{"formula": "cubic ZrAg₃NaSe₄", "sg": "P-43m", "case": "(111)-plane biaxial strain: -2%", "xc": "PBEsol", "remark": "without LO-TO splitting", "highest-frequency Γ mode without LO–TO splitting [cm-1]": 279}
{"formula": "tetragonal RuTiZr", "sg": "I4mm", "xc": "WC", "D(E) averaged from about 0.2 eV below to about 0.2 eV above EF [states/eV per atom]": 0.964, "mean Fermi speed [10⁵ m/s]": 2.939}